Ni2SSe in P-6m2, at 1.5 GPa / DFT (PBEsol) / density of states within about 0.2 eV of the Fermi level 0.613 states/eV per atom / mean Fermi velocity 3.868 10⁵ m/s
Sr$_{2}$NbTiO$_{6}$ in P4/mmm, +1% uniaxial strain along [001] / DFT (PBEsol) / density of states within about 0.2 eV of the Fermi level 0.191 states/eV per atom / energy relative to the unstrained cell 1.209 meV/atom / uniaxial stress, positive in tension 3.082 GPa